Computed values

4H-SiC, Ag_C, 4H structure, h site of the C sublattice, defect charge +3, 1 × 10^20 defects per cm³, scattering by free carriers omitted, mean over directions by PBEsol (partly with r²SCAN force constants) + T-matrix and Boltzmann transport (remark: the same calculation in r2SCAN missed its lab check on dopants that give free carriers; from a small supercell, whose images affect the defect strongly) → phonon thermal conductivity at room temperature with the defect's mass mismatch but unchanged force constants 156 W/(m K)